BaNd2MnSeS4 in C2/m was studied in HSE06 with independent particles, at long wavelengths, where its Δn(ω→0) (IPA on HSE06 bands) equals 0.012 and its zero-frequency refractive index n(0) from HSE06 bands in the IPA equals 2.50. Within HSE06 with independent particles, at long wavelengths, molybdenum(VI) oxide (MoO3) in Pmc21 is found to have a Δn(ω→0) (IPA on HSE06 bands) of 0.259 and a zero-frequency refractive index n(0) from HSE06 bands in the IPA of 2.26. When MoO3 (Pnma) is measured, the refractive index is 2.3. Within HSE06 with independent particles, at long wavelengths, Ba2Ca2Zn3As3F5 in R-3m is found to have a Δn(ω→0) (IPA on HSE06 bands) of 0.069 and a zero-frequency refractive index n(0) from HSE06 bands in the IPA of 2.47.